orthorhombic Sc6Ir3NiPd2 (Cmmm, No. 65) was studied in TM, where its electronic density of states near the Fermi level (within about 0.4 eV) equals 0.542 states/eV per atom and its formation energy referenced to the P4/mmm phases of Sc2IrPd and Sc2IrNi equals 7.214 meV atom⁻¹. tetragonal Y10CuAu (I4/mmm, No. 139) (in the unit cell of La10CuAu) was studied in HSE, where its electronic density of states near the Fermi level (within about 0.4 eV) equals 1.303 states/eV per atom. Within GGA-PBEsol, tetragonal V2Ni4Al3Ga3 (I4/mmm, No. 139) is found to have an electronic density of states near the Fermi level (within about 0.4 eV) of 0.522 states/eV per atom, a polycrystalline shear modulus in the Voigt-Reuss-Hill approximation of 73.10 GPa, an E_Hill of 191.7 GPa, a highest zone-center phonon frequency of the computed cell of 338.6 cm-1, a formation energy referenced to the P4/mmm phases of VNi2Al3 and VNi2Ga3 of -7.642 meV atom⁻¹ and a ν_VRH of 0.312. V3Cr2W7 (Immm) (+1.2% biaxial strain in the (100) plane) was studied in GGA-PBEsol, where its electronic density of states near the Fermi level (within about 0.4 eV) equals 0.525 states/eV per atom, its E(ε) − E(0) equals 5.708 meV atom⁻¹ and its ⟨σ_∥⟩ (tension positive) equals 5.228 GPa. cubic RuNiP (F-43m, No. 216) was studied in HSE, where its electronic density of states near the Fermi level (within about 0.4 eV) equals 0.408 states/eV per atom and its highest zone-center phonon frequency of the computed cell equals 436.5 cm-1. Zr2CO (P4/mmm) was studied in HISS+SOC, where its electronic density of states near the Fermi level (within about 0.4 eV) equals 0.294 states/eV per atom and its highest zone-center phonon frequency of the computed cell equals 576.2 cm-1. monoclinic Ta2NbW3C4 (Pm, No. 6) was studied in GGA-PBEsol, where its electronic density of states near the Fermi level (within about 0.4 eV) equals 0.436 states/eV per atom, its polycrystalline shear modulus in the Voigt-Reuss-Hill approximation equals 151.0 GPa, its E_Hill equals 391.6 GPa, its highest zone-center phonon frequency of the computed cell equals 684.7 cm-1, its formation energy referenced to the R-3m phases of TaNb2C2 and TaW2C2 equals -1.839 meV atom⁻¹ and its ν_VRH equals 0.297. tetragonal Ta2VCu (P42/mmc, No. 131) was studied in r²SCAN, where its electronic density of states near the Fermi level (within about 0.4 eV) equals 0.960 states/eV per atom, its DOS spin polarization near E_F equals 16.48 %, its highest zone-center phonon frequency of the computed cell equals 268.9 cm-1 and its largest local magnetic moment (spin contribution) equals 0.960 μB. Within r²SCAN, rhombohedral La6BiSe12 (R-3, No. 148) is found to have an electronic density of states near the Fermi level (within about 0.4 eV) of 0.331 states/eV per atom. Within r²SCAN, Pt3Se2S6 (P1) is found to have an electronic density of states near the Fermi level (within about 0.4 eV) of 0.431 states/eV per atom and a highest zone-center phonon frequency of the computed cell of 402.8 cm-1. orthorhombic LaMn2Ge2N (Cmmm, No. 65) (+1% isotropic strain within the (001) plane) was studied in HSE03, where its electronic density of states near the Fermi level (within about 0.4 eV) equals 0.417 states/eV per atom, its largest local magnetic moment (spin contribution) equals 3.834 μB, its E(ε) − E(0) equals 1.751 meV atom⁻¹ and its ⟨σ_∥⟩ (tension positive) equals 1.596 GPa. Cd3Au3Ag2 (C2/m) was studied in r²SCAN, where its electronic density of states near the Fermi level (within about 0.4 eV) equals 0.268 states/eV per atom and its highest zone-center phonon frequency of the computed cell equals 156.1 cm-1. monoclinic Zr6AlGa2C3 (C2/m, No. 12) was studied in AM05, where its electronic density of states near the Fermi level (within about 0.4 eV) equals 0.408 states/eV per atom. La8AgAuAl2 (I4/mmm) (+3% shear strain between [100] and [001]) was studied in HSE, where its electronic density of states near the Fermi level (within about 0.4 eV) equals 0.773 states/eV per atom, its E(ε) − E(0) equals 2.535 meV atom⁻¹ and its shear stress equals 0.884 GPa. monoclinic Y4AlGaSi4 (C2/m, No. 12) was studied in AM05, where its electronic density of states near the Fermi level (within about 0.4 eV) equals 0.483 states/eV per atom and its formation energy referenced to the Immm phases of Y2AlSi2 and Y2GaSi2 equals 1.517 meV atom⁻¹. monoclinic Si5C (Cm, No. 8) was studied in GFN1-xTB (tight binding), where its electronic density of states near the Fermi level (within about 0.4 eV) equals 0.088 states/eV per atom. Within HSE, monoclinic Cu4Si2Te5S (Cm, No. 8) is found to have an electronic density of states near the Fermi level (within about 0.4 eV) of 0.118 states/eV per atom and a formation energy referenced to the Imm2 phases of Cu2SiS3 and Cu2SiTe3 of 54.12 meV atom⁻¹. tetragonal Ta4Nb2Mo3W3 (I4/mmm, No. 139) was studied in LDA (VWN), where its electronic density of states near the Fermi level (within about 0.4 eV) equals 0.736 states/eV per atom. Within mBEEF, orthorhombic MnFe2Sn3 (Cmmm, No. 65) is found to have an electronic density of states near the Fermi level (within about 0.4 eV) of 0.553 states/eV per atom, a DOS spin polarization near E_F of -9.66 % and a largest local magnetic moment (spin contribution) of 3.297 μB. monoclinic Sn2Te3 (C2/m, No. 12) was studied in rev-vdW-DF2, where its electronic density of states near the Fermi level (within about 0.4 eV) equals 0.477 states/eV per atom. Within optB88-vdW, Ni3Se4O2 (R3) is found to have an electronic density of states near the Fermi level (within about 0.4 eV) of 0.673 states/eV per atom. Cu10SnGe (C2/m) (at 6 GPa) was studied in BLYP, where its electronic density of states near the Fermi level (within about 0.4 eV) equals 0.273 states/eV per atom. Within r²SCAN, triclinic SrGaB2S3O3 (P1, No. 1) is found to have an electronic density of states near the Fermi level (within about 0.4 eV) of 0.180 states/eV per atom and a highest zone-center phonon frequency of the computed cell of 1366 cm-1. tetragonal Co3Al (I4/mmm, No. 139) was studied in HSE, where its electronic density of states near the Fermi level (within about 0.4 eV) equals 0.358 states/eV per atom, its DOS spin polarization near E_F equals -33.07 % and its largest local magnetic moment (spin contribution) equals 2.248 μB.